| Crystal | Case | Method | Remark | Segregation energy from a substitutional site in bulk Ru (negative if bound) [eV] |
|---|---|---|---|---|
| Ag solute atom at the [0001]-tilt Σ7 (21-30) symmetric GB in hexagonal close-packed Ru | Ru substitutional site, 2.3 Å off the boundary plane, 1 solute/0.61 nm² | r²SCAN | this method missed its lab check | -0.60 |